## rhombohedral ZnCd₂MgS₄ [R3m], (112̄0) slab, film thickness 4.0 Å
HISS results
electron affinity: 3.35 eV

## tetragonal Cu₂SrSiS₄ [I4̄2m], (100) slab, film thickness 15.3 Å
DFT (LDA) results
electron affinity: 3.32 eV

## monoclinic GeTe₂ [C2/c], (001) slab, film thickness 11.5 Å
AM05 results
electron affinity: 4.63 eV

## Cd5S2Se3 [Imm2], (100) surface, 4.2 Å film
BEEF-vdW results
electron affinity: 4.12 eV

## monoclinic Ge₂Si₅C [Cm], (010) slab, film thickness 9.2 Å
hybrid DFT (HSE06) results
electron affinity: 4.45 eV

## tetragonal AlGaSrSe₄ [P4/nbm], (100) slab, film thickness 3.8 Å
HISS results
electron affinity: 2.95 eV

## trigonal Al₂GaAs₃ [P3m1], (112̄0) slab, film thickness 8.0 Å
PBEsol+D3 results
electron affinity: 4.06 eV

## orthorhombic IrSbS [Pca2₁], (010) slab, film thickness 18.1 Å
DFT (r2SCAN) results
electron affinity: 4.52 eV